DFT results

CaBi2O4 in C2/c, Bi-site Pb (Pb(Bi)), on the 8f position with (x, y, z) = (0.08, 0.26, 0.99) | r2SCAN with HSE06 band edges | (0/1-) thermodynamic transition level above the valence band edge 1.00 eV | (0/1-) thermodynamic transition level below the conduction band edge 2.67 eV